Within GGA-PBEsol, Mg2ScZn in P4mm is found to have a resistivity times mean free path, ρλ (in the basal plane) of 10.27 10⁻¹⁶ Ω m², a resistivity times mean free path, ρλ (along c) of 13.45 10⁻¹⁶ Ω m², a Poisson's ratio (Hill average) of 0.244, a longitudinal speed of sound in a polycrystal of 5.311 km/s, a transverse speed of sound in a polycrystal of 3.090 km/s and an elastic Debye temperature of 375.6 K.